DFT results

Q: What does PBE give for NiPd3 [Pm-3m] (remark: doubtful: it includes the strain energy of another functional's geometry)?
A: The energy of mixing from Ni and Pd in the Fm-3m structure is 28.36 meV/atom.

Q: What does PBEsol give for L10 NiPd (remark: doubtful: the cell and its end members may not have kept one structure)?
A: The energy of mixing from Ni and Pd in the Fm-3m structure is 38.84 meV/atom.